Computed values

compound & space group & system & functional & remark & result \\
\hline
Fe8 Ni1 & No. 139 & (110)-oriented surface & r2SCAN & on the Fe side of (110), with the saddle 0.04 eV below the gas & energy barrier for dissociating gaseous H$_{2}$O on the surface (r²SCAN) 0.00 eV \\
Ca2 Fe2 Ni15 & No. 166 & (0001)-oriented surface & r2SCAN & on the CaNi3 side of (0001), with the saddle 0.43 eV below the gas & energy barrier for dissociating gaseous H$_{2}$O on the surface (r²SCAN) 0.00 eV \\
Hf1 N2 Ti1 & No. 166 & (10$\bar{1}$4)-oriented surface & r2SCAN & on (10−14), with the saddle 0.55 eV below the gas & energy barrier for dissociating gaseous H$_{2}$O on the surface (r²SCAN) 0.00 eV \\
Th6Mn23-type Zr$_{6}$Fe$_{23}$ & - & (100)-oriented surface & r2SCAN & on the Zr4Fe3 side of (100), with the saddle 0.72 eV below the gas & energy barrier for dissociating gaseous H$_{2}$O on the surface (r²SCAN) 0.00 eV \\
C15 HfW2 & Fd-3m & (311) surface & r2SCAN & on (311), with the saddle 0.87 eV below the gas & energy barrier for dissociating gaseous H$_{2}$O on the surface (r²SCAN) 0.00 eV \\
Hg1 N2 Ti3 & No. 194 & (10$\bar{1}$0)-oriented surface & r2SCAN & on (10−10), with the saddle 0.62 eV below the gas & energy barrier for dissociating gaseous H$_{2}$O on the surface (r²SCAN) 0.00 eV \\
Re1 Ta3 & No. 225 & (110)-oriented surface & r2SCAN & on (110), with the saddle 0.54 eV below the gas & energy barrier for dissociating gaseous H$_{2}$O on the surface (r²SCAN) 0.00 eV \\
Mg1 N5 Zr4 & No. 87 & (001)-oriented surface & r2SCAN & on (001), with the saddle 0.53 eV below the gas & energy barrier for dissociating gaseous H$_{2}$O on the surface (r²SCAN) 0.00 eV \\
Ni1 Pd1 Si2 & No. 26 & (110)-oriented surface & r2SCAN & on (110), with the saddle 0.16 eV below the gas & energy barrier for dissociating gaseous H$_{2}$O on the surface (r²SCAN) 0.00 eV \\
MoZn3 & I4/mmm & (101) surface & r2SCAN & on (101), next to Mo and Zn & energy barrier for dissociating gaseous H$_{2}$O on the surface (r²SCAN) 0.03 eV; r2SCAN H$_{2}$O* dissociation barrier 0.59 eV; TS energy for H$_{2}$O bond scission calculated with the r2SCAN meta-GGA 0.03 eV; r²SCAN co-adsorption energy of adjacent H$_{2}$O fragments -0.83 eV \\
C1 N4 Ti5 & No. 166 & (10$\bar{1}$10)-oriented surface & r2SCAN & on (1 0 −1 10), with the saddle 0.19 eV below the gas & energy barrier for dissociating gaseous H$_{2}$O on the surface (r²SCAN) 0.00 eV \\
Hf2TiSi2 & P4/mbm & (211) surface & r2SCAN & on (211), with the saddle 1.21 eV below the gas & energy barrier for dissociating gaseous H$_{2}$O on the surface (r²SCAN) 0.00 eV \\
ε-Hf$_{3}$N$_{2}$ & - & (01$\bar{1}$5)-oriented surface & r2SCAN & on (01−15), with the saddle 0.67 eV below the gas & energy barrier for dissociating gaseous H$_{2}$O on the surface (r²SCAN) 0.00 eV \\
Co1 Sn1 Y1 & No. 62 & (101)-oriented surface & r2SCAN & on (101), with the saddle 0.72 eV below the gas & energy barrier for dissociating gaseous H$_{2}$O on the surface (r²SCAN) 0.00 eV \\
C2 Sc1 Zr1 & No. 166 & (10$\bar{1}$4)-oriented surface & r2SCAN & on (10−14), with the saddle 0.44 eV below the gas & energy barrier for dissociating gaseous H$_{2}$O on the surface (r²SCAN) 0.00 eV \\
LiRu2B2 & P4/mbm & (100) surface & r2SCAN & on (100), with the saddle 0.10 eV below the gas & energy barrier for dissociating gaseous H$_{2}$O on the surface (r²SCAN) 0.00 eV \\
Co1 Mg1 Si2 & No. 63 & (010)-oriented surface & r2SCAN & on (010), with the saddle 0.67 eV below the gas & energy barrier for dissociating gaseous H$_{2}$O on the surface (r²SCAN) 0.00 eV \\
Mg1 Y3 Zn4 & No. 123 & (110)-oriented surface & r2SCAN & on (110), with the saddle 0.77 eV below the gas & energy barrier for dissociating gaseous H$_{2}$O on the surface (r²SCAN) 0.00 eV \\
N1 Sb1 Ti3 & No. 63 & (130)-oriented surface & r2SCAN & on (130), with the saddle 0.53 eV below the gas & energy barrier for dissociating gaseous H$_{2}$O on the surface (r²SCAN) 0.00 eV \\
LuNi5 & P6/mmm & (0001) surface & r2SCAN & on the LuNi2 side of (0001), with the saddle 0.44 eV below the gas & energy barrier for dissociating gaseous H$_{2}$O on the surface (r²SCAN) 0.00 eV \\
NbMn$_{2}$ Laves phase & - & (10$\bar{1}$0)-oriented surface & r2SCAN & on (10−10), with the saddle 0.52 eV below the gas & energy barrier for dissociating gaseous H$_{2}$O on the surface (r²SCAN) 0.00 eV \\
Nb6 Pd1 Ru1 & No. 200 & (100)-oriented surface & r2SCAN & on the Nb2Pd side of (100), with the saddle 0.68 eV below the gas & energy barrier for dissociating gaseous H$_{2}$O on the surface (r²SCAN) 0.00 eV \\
cementite-type Cr$_{3}$C & - & (001)-oriented surface & r2SCAN & on (001), with the saddle 0.63 eV below the gas & energy barrier for dissociating gaseous H$_{2}$O on the surface (r²SCAN) 0.00 eV \\
B3 Nb1 Ru1 & No. 63 & (100)-oriented surface & r2SCAN & on (100), with the saddle 0.71 eV below the gas & energy barrier for dissociating gaseous H$_{2}$O on the surface (r²SCAN) 0.00 eV \\
N5 Sc1 Ti4 & No. 71 & (010)-oriented surface & r2SCAN & on (010), with the saddle 0.45 eV below the gas & energy barrier for dissociating gaseous H$_{2}$O on the surface (r²SCAN) 0.00 eV \\
CsCl-type GdCd & Pm-3m & (110) surface & r2SCAN & on (110), with the saddle 0.42 eV below the gas & energy barrier for dissociating gaseous H$_{2}$O on the surface (r²SCAN) 0.00 eV \\
N6 Ta5 & No. 193 & (10$\bar{1}$2)-oriented surface & r2SCAN & on (10−12), with the saddle 1.11 eV below the gas & energy barrier for dissociating gaseous H$_{2}$O on the surface (r²SCAN) 0.00 eV \\
Ge3 In6 Nd7 Ni5 & No. 174 & (10$\bar{1}$0)-oriented surface & r2SCAN & on the Nd side of (10−10), with the saddle 0.56 eV below the gas & energy barrier for dissociating gaseous H$_{2}$O on the surface (r²SCAN) 0.00 eV \\
Cd6 In1 Li12 & No. 148 & (0001)-oriented surface & r2SCAN & on (0001), with the saddle 0.54 eV below the gas & energy barrier for dissociating gaseous H$_{2}$O on the surface (r²SCAN) 0.00 eV \\
Al1 Hf1 Ti1 & No. 194 & (11$\bar{2}$0)-oriented surface & r2SCAN & on (11−20), with the saddle 0.59 eV below the gas & energy barrier for dissociating gaseous H$_{2}$O on the surface (r²SCAN) 0.00 eV \\
Hf1 Pd5 Si1 & No. 123 & (112)-oriented surface & r2SCAN & on (112), with the saddle 0.68 eV below the gas & energy barrier for dissociating gaseous H$_{2}$O on the surface (r²SCAN) 0.00 eV \\
B4 La1 Ru4 & No. 86 & (130)-oriented surface & r2SCAN & on (130), with the saddle 0.94 eV below the gas & energy barrier for dissociating gaseous H$_{2}$O on the surface (r²SCAN) 0.00 eV \\